DFT results

DFT (r2SCAN) gives CaY2Pd (space group P4/mmm) a density of states within about 0.4 eV of the Fermi level of 0.958 states/eV per atom. DFT (r2SCAN) predicts that a B20 MnSi(001) slab (space group P213, no. 198) (6.7 Å film) (remark: doubtful: it includes the strain energy of another functional's geometry) has a surface energy of 1.8 J/m2.